DFT results

Ta₄CuTe₄Se₄ [I-4m2]
functional: HSE06
density of states within about 0.4 eV of the Fermi level: 0.572 states/eV per atom

Ta₃Cu₂ [I4/mmm], neutral vacancy on the Ta sublattice (V_Ta) (9-fold site), supercell size: 25 atoms
functional: LDA
density of states within about 0.4 eV of the Fermi level: 0.679 states/eV per atom

Y2ScZn [P4mm], Zr substituting for Y (next to 1 Sc, 8 Y and 4 Zn), 1 in 16
functional: vdW-DF2
density of states within about 0.4 eV of the Fermi level: 1.333 states/eV per atom

TiTa₂NbC₄ [P4mm], Sc substituting for Ta (Sc_Ta) (site 1 of 2), 1 of 8 replaced
functional: r²SCAN
density of states within about 0.4 eV of the Fermi level: 0.284 states/eV per atom

Mg₆Pd₂Cu [P-3m1], Fe substituting for Cu (Fe_Cu), 1 of 4 replaced
functional: PBEsol
density of states within about 0.4 eV of the Fermi level: 0.421 states/eV per atom
spin polarisation near the Fermi level: -18.07 %
net spin moment of the cell: 2.188 μB
largest spin moment on one atom: 2.381 μB

YAlSn₂ [P4/mmm], neutral H interstitial (Hᵢ), supercell size: 32 atoms
functional: rVV10
density of states within about 0.4 eV of the Fermi level: 0.441 states/eV per atom

Ba₂MgAg₃Zn₄ [P-4m2], neutral Ag-on-Zn antisite defect (Ag_Zn) (site 2 of 3), supercell size: 30 atoms
functional: SOGGA
density of states within about 0.4 eV of the Fermi level: 0.544 states/eV per atom

Y₆Ni₂LiCu₃Al₆ [P-6]
functional: PBEsol
density of states within about 0.4 eV of the Fermi level: 0.754 states/eV per atom
energy of mixing from Y3NiCu2Al3 and Y3NiLi2Al3 in the P-62m structure: 1.198 meV/atom